PET-OMAD-S+D3(BJ) (machine-learned potential) run on Sc3InN4 [R-3m], [0001] axis strained uniaxially by -4.5% finished: volume = 10.9 Å³/atom
HSE06 run on SnSSe, two-dimensional (2D) nanosheet finished: theoretical smallest direct gap = 2.109 eV